Simulation summary

We ran LDA on CeB3C3 in R3m and found that its net spin moment is 0.0 μB/atom. We ran PBEsol on ordered Cd$_{0.5}$Zn$_{0.5}$O in R3m, no. 160 (at 4 GPa) and found that its frequency of the lowest Γ-point optical mode (negative values denote imaginary frequencies) is 50.68 cm-1. We ran RPBE on BaSrRu$_2$O$_6$ in P4/mmm, no. 123 and found that its DOS within ~0.2 eV of E$_F$ is 0.486 states/eV per atom, its spin polarization ratio near the Fermi energy is -0.22 % and its largest atomic spin magnetic moment is 1.209 μB. We ran PBEsol on HfNiSi$_2$ in P4/mmm, no. 123 and found that its volume per atom is 14 Å³/atom. We ran PET-OMAD-S (machine-learned potential) on Ga$_2$AlAs$_3$ in P3m1, no. 156 (-0.8% biaxial strain in the (10-10) plane) and found that its volume per atom is 23 Å³/atom. We ran PET-MAD-S 1.6 (machine-learned potential) on BePbCTe in I2$_1$2$_1$2$_1$, no. 24 (remark: without LO-TO splitting) and found that its highest Γ-point phonon frequency is 1053 cm-1. When Pb$_6$MgZnSe$_8$ in P2/m, no. 10 is calculated with PBE, the calculated min. direct gap is 0.301 eV. We ran MEAM (force field) on bcc Nb (+2% biaxial strain in the (001) plane) and found that its E(ε) − E(0) is 9.864 meV atom⁻¹ and its mean in-plane stress σ$_∥$ (positive = tensile) is 4.308 GPa.